{"compound": "CrO5SiTi", "space_group": "C2, no. 5", "method": "r²SCAN+U", "calculated density [g cm⁻³]": 3.82, "energy above the convex hull of competing phases [meV atom⁻¹]": 8}
{"compound": "F6NaScZn", "space_group": "P4_2nm, no. 102", "method": "r2SCAN meta-GGA", "calculated density [g cm⁻³]": 3.58, "E_coh per atom [eV per atom]": 4.75}
{"compound": "AlSn2Zr5", "space_group": "I4/mcm, no. 140", "method": "r2SCAN meta-GGA", "calculated density [g cm⁻³]": 6.85, "energy above the convex hull of competing phases [meV atom⁻¹]": -20, "E_coh per atom [eV per atom]": 5.41, "density of states at the Fermi level [per eV per atom]": 0.83}
{"compound": "F6MoTl", "space_group": "C2/m, no. 12", "method": "r2SCAN meta-GGA", "calculated density [g cm⁻³]": 5.18, "energy above the convex hull of competing phases [meV atom⁻¹]": -43, "E_coh per atom [eV per atom]": 4.21}
{"compound": "MgO6ScV2", "space_group": "P1, no. 1", "method": "r²SCAN+U", "calculated density [g cm⁻³]": 4.29, "energy above the convex hull of competing phases [meV atom⁻¹]": 43}
{"compound": "Br5Ra2Rb", "space_group": "I4/mcm, no. 140", "method": "r²SCAN+rVV10", "calculated density [g cm⁻³]": 5.29, "energy above the convex hull of competing phases [meV atom⁻¹]": 49, "E_coh per atom [eV per atom]": 3.78}
{"compound": "Sc5In3", "space_group": "R-3m", "method": "r2SCAN meta-GGA", "calculated density [g cm⁻³]": 5.11, "energy above the convex hull of competing phases [meV atom⁻¹]": 80, "E_coh per atom [eV per atom]": 3.83, "density of states at the Fermi level [per eV per atom]": 0.73}
{"compound": "Au3BiS3", "space_group": "P-3m1, no. 164", "method": "r²SCAN+D4", "calculated density [g cm⁻³]": 7.94, "energy above the convex hull of competing phases [meV atom⁻¹]": 141}
{"compound": "Fe2NbO6Sc", "space_group": "P1, no. 1", "method": "r²SCAN+U", "calculated density [g cm⁻³]": 5.03, "energy above the convex hull of competing phases [meV atom⁻¹]": 25}
{"compound": "HoAu2", "space_group": "I4/mmm", "method": "r2SCAN meta-GGA", "calculated density [g cm⁻³]": 15.11, "energy above the convex hull of competing phases [meV atom⁻¹]": -88, "density of states at the Fermi level [per eV per atom]": 0.34}
{"compound": "bromine(I) chloride", "space_group": "Cmcm, no. 63", "method": "r²SCAN+D4", "calculated density [g cm⁻³]": 3.27, "energy above the convex hull of competing phases [meV atom⁻¹]": -10}
{"compound": "NaSbTe2", "space_group": "R-3m, no. 166", "method": "r2SCAN meta-GGA", "calculated density [g cm⁻³]": 5.24, "energy above the convex hull of competing phases [meV atom⁻¹]": -27, "E_coh per atom [eV per atom]": 2.58, "experiment": "NaSbTe2 (cubic, Fm-3m): density 5.24 g/cm³ (calculated from lattice parameters; quenched, metastable)"}
{"compound": "I4S9V4", "space_group": "P4/nmm, no. 129", "method": "r²SCAN+rVV10", "calculated density [g cm⁻³]": 3.53, "energy above the convex hull of competing phases [meV atom⁻¹]": -13, "E_coh per atom [eV per atom]": 3.90}
{"compound": "tetragonal lanthanum oxide chloride", "space_group": "P4/nmm, no. 129", "method": "r²SCAN+rVV10", "calculated density [g cm⁻³]": 5.45, "energy above the convex hull of competing phases [meV atom⁻¹]": -224, "E_coh per atom [eV per atom]": 6.38, "experiment": "density 5.41 g/cm³ (PbFCl type, X-ray density from lattice constants, X-ray diffraction)"}
{"compound": "F9Hg4", "space_group": "P-42m, no. 111", "method": "r2SCAN meta-GGA", "calculated density [g cm⁻³]": 9.30, "energy above the convex hull of competing phases [meV atom⁻¹]": 81, "E_coh per atom [eV per atom]": 2.18, "density of states at the Fermi level [per eV per atom]": 0.43}
{"compound": "BeCl6CuTl2", "space_group": "P2_1/m, no. 11", "method": "r²SCAN+rVV10", "calculated density [g cm⁻³]": 4.60, "energy above the convex hull of competing phases [meV atom⁻¹]": 20, "E_coh per atom [eV per atom]": 3.31}
{"compound": "NiSb4U2", "space_group": "P-4m2, no. 115", "method": "r²SCAN+rVV10", "calculated density [g cm⁻³]": 9.82}
{"compound": "CsCuScSe3", "space_group": "Cmcm, no. 63", "method": "r²SCAN+rVV10", "calculated density [g cm⁻³]": 5.03, "energy above the convex hull of competing phases [meV atom⁻¹]": 12, "E_coh per atom [eV per atom]": 4.19, "density of states at the Fermi level [per eV per atom]": 0.69}
{"compound": "MnO4V", "space_group": "C2/c, no. 15", "method": "r²SCAN+U", "calculated density [g cm⁻³]": 3.86, "energy above the convex hull of competing phases [meV atom⁻¹]": 0}
{"compound": "silver metaantimonate", "space_group": "Im-3, no. 204", "method": "r2SCAN meta-GGA", "calculated density [g cm⁻³]": 7.70, "energy above the convex hull of competing phases [meV atom⁻¹]": 104, "E_coh per atom [eV per atom]": 3.83, "density of states at the Fermi level [per eV per atom]": 0.14}
{"compound": "BOs5SiTa2", "space_group": "Pmc2_1, no. 26", "method": "GGA-PBE", "calculated density [g cm⁻³]": 17.83, "energy above the convex hull of competing phases [meV atom⁻¹]": 75, "E_coh per atom [eV per atom]": 7.99, "density of states at the Fermi level [per eV per atom]": 0.66}
{"compound": "Ac3Fe4NdO12", "space_group": "P4_2/mmc, no. 131", "method": "r²SCAN+U", "calculated density [g cm⁻³]": 8.26}
{"compound": "PbRa2S5Sn2", "space_group": "Pc, no. 7", "method": "r²SCAN+rVV10", "calculated density [g cm⁻³]": 5.63, "energy above the convex hull of competing phases [meV atom⁻¹]": 55, "E_coh per atom [eV per atom]": 4.13}
{"compound": "B2Ir3Sc", "space_group": "P-62m, no. 189", "method": "GGA-PBE", "calculated density [g cm⁻³]": 13.34, "energy above the convex hull of competing phases [meV atom⁻¹]": 99, "E_coh per atom [eV per atom]": 7.00, "density of states at the Fermi level [per eV per atom]": 0.08}